formula, symmetry, system, functional, remark, result, lab value
ScRuSb, Pnma, -, r2SCAN+rVV10, -, formation energy -0.77 eV per atom, -
CeRhSb, P63mc, -, r²SCAN, -, formation energy -1.04 eV per atom, -
Li2IrPt, P-6m2, -, r²SCAN, -, formation energy -0.44 eV per atom, -
HfSnS3, Pnma, -, r²SCAN, -, density 5.29 g/cm³; energy above competing phases -15 meV/atom; cohesive energy 4.99 eV/atom, "density = 5.578 g/cm³ (orthorhombic, calculated from X-ray cell)"
Li2MgAl, F-43m, compare: mixture, BEEF-vdW, -, formation energy in BEEF-vdW -0.108 eV per atom; spread of the formation energy over BEEF-vdW's ensemble 0.093 eV per atom; spread of the energy above the mixture of its competing phases 24 meV per atom; share of the ensemble in which it lies below the mixture of its competing phases 13 %, -
Mn2TiS6, P-3m1, -, r2SCAN+rVV10, the magnetic order is undecided, largest atomic moment 3.02 μB; magnetisation 0.42 T; lead of parallel spins over the best other order 0.0 meV per magnetic atom, -
Na3TmHg2Pb2, Pn-3m, -, "PBEsol, Reuss's bound at 300 K", -, Reuss bulk modulus at 300 K by PBEsol 34.8 GPa, -
ordered TlSbTe0.5Se1.5, R3m, -, r²SCAN, -, formation energy -0.34 eV per atom, -
Ti2O3(CNO)2, Cm, -, HSE, -, theoretical least direct gap 3.44 eV, -
LuTiNbO6, P3, -, HSE, -, static dielectric constant 31.2, -
LiGdReH6, R3m, -, r²SCAN, the magnetic order is undecided, net magnetic moment 0.89 μB per atom, -
SrSbS2Cl, Pnma, -, r2SCAN+rVV10, -, net magnetic moment 0.00 μB per atom, -
MoBe12, I4/mmm, -, r²SCAN, -, root-mean-square Fermi velocity 6.63 10⁵ m/s; ratio of the highest to the lowest plasma frequency 1.41, -
Li2CoIO6, P-1, -, r2SCAN+U, -, formation energy -1.18 eV per atom, -
BaCuBr3, Ama2, -, r2SCAN+rVV10, -, theoretical band gap 2.32 eV, -
LiSc2TcAg2, P4/mmm, -, GGA-PBEsol, -, volume 16.9 Å³ per atom, -
Ca2ScP2F, P-3m1, -, r²SCAN, -, "electronic permittivity 8.35; lowest optical vibration at Γ 35 cm⁻¹; highest vibration at Γ, with the longitudinal shift 377 cm⁻¹; lowest polar vibration 35 cm⁻¹", -
Hf3ZnB4, P-6m2, -, r²SCAN, -, volume 12.3 Å³ per atom, -
KNbO3, R3m, -, HSE, -, theoretical least direct gap 4.11 eV, -
MgPd4In3, Im-3m, -, r²SCAN, -, width of the hyperbolic range of photon energy 0.00 eV; chroma C* 28; lightness L* 72; redness a* 27; yellowness b* 7; least plasma energy over polarisations 7.68 eV, -
RbAs, P2_12_12_1, -, HSE, -, theoretical least direct gap 1.25 eV, -
NaNH2, C2/c, -, the Bethe-Salpeter equation (on r2SCAN's bands), -, binding energy of the lowest singlet exciton by the Bethe-Salpeter equation 0.752 eV; height of the first bright exciton above the lowest singlet 0.000 meV; total oscillator strength of the first bright exciton 2.01 per nm³; best-polarised oscillator strength of the first bright exciton 6.0 per nm³; height of the lowest singlet exciton above the lowest triplet 190.3 meV, -
ordered PbZr0.5Ti0.5O3, P4mm, -, HSE, -, net magnetic moment 0.00 μB per atom, -
tetragonal YNbO4, -, -, HSE, -, theoretical band gap 5.45 eV, YNbO4 (C2/c): optical gap = 4.3 eV (luminescence excitation spectrum)
LuSeF, Pnma, -, r²SCAN, -, net magnetic moment 0.00 μB per atom, -
ZrOsSb, F-43m, -, PBEsol with the coupling to phonons, -, Sommerfeld coefficient γ 16.49 mJ/(mol K²), -
Zr6CoSn2, P-62m, -, "phonons alone in r2SCAN, at 300 K", -, mean free path of electrons at 300 K 2.2 nm, -
LiRu2B2, P4/mbm, -, linear response in PBEsol, -, electron-phonon coupling λ 0.48, -
Ca2MgGaN3, Cm, -, r²SCAN, -, density 3.59 g/cm³; energy above competing phases 31 meV/atom; cohesive energy 4.22 eV/atom, -
Ti2Bi2N, P-3m1, -, r²SCAN, -, density 8.58 g/cm³; states at Fermi level 0.471 per eV per atom, -
AgBiSeBr2, Cmcm, -, r2SCAN+D4, -, formation energy -0.56 eV per atom, -
ThHfTiO6, Cm, -, r²SCAN, -, density 7.45 g/cm³; cohesive energy 7.51 eV/atom, -